Computed values

Formula, Symmetry, Theory, Remark, Result
Zn3SeTe2, Cc, GAM, -, hole effective mass (harmonic mean over directions) 0.254 m₀
lithium tantalum oxide (LiTa3O8), P21/c, DFT-PBEsol, doubtful, hole effective mass (harmonic mean over directions) 2.149 m₀
SnCa2Sr4GeTe8, C2/m, DFT-r2SCAN, doubtful, hole effective mass (harmonic mean over directions) 1.484 m₀
ZnRb2AsH, P21/m, HSE12s, doubtful, hole effective mass (harmonic mean over directions) 1.902 m₀
SrCuO4, P-1, DFT-r2SCAN, doubtful: two programs disagree under PBEsol, hole effective mass (harmonic mean over directions) 3.410 m₀
tin platinum selenide (Sn2PtSe6), P-31m, rev-vdW-DF2, -, hole effective mass (harmonic mean over directions) 0.202 m₀; Voigt–Reuss–Hill shear modulus 18.10 GPa; isotropic Young's modulus in the Voigt–Reuss–Hill (VRH) scheme 45.71 GPa; single-crystal elastic constant C11 111.3 GPa; single-crystal elastic constant C12 27.99 GPa; single-crystal elastic constant C13 16.96 GPa
titanium platinum nickel germanide (Ti3Pt2NiGe3), P3m1, SOGGA, -, hole effective mass (harmonic mean over directions) 0.821 m₀
beryllium cadmium selenide (BeCdSe2), Pna21, TASK, -, hole effective mass (harmonic mean over directions) 0.475 m₀
Ra2GeO4, I4/mmm, DFT-PBEsol, -, hole effective mass (harmonic mean over directions) 1.345 m₀; Voigt–Reuss–Hill shear modulus 42.07 GPa; isotropic Young's modulus in the Voigt–Reuss–Hill (VRH) scheme 109.1 GPa; single-crystal elastic constant C11 151.9 GPa; single-crystal elastic constant C12 70.42 GPa
Pb6S2TeSe3, Cm, vdW-DF-cx, doubtful, hole effective mass (harmonic mean over directions) 0.105 m₀
cesium ruthenium oxide (Cs4RuO4), I4/m, DFT-r2SCAN, not the ground state; doubtful, hole effective mass (harmonic mean over directions) 3.070 m₀
Sb6Se4S2Te3, P-1, r²SCAN+D3(BJ), doubtful, hole effective mass (harmonic mean over directions) 0.321 m₀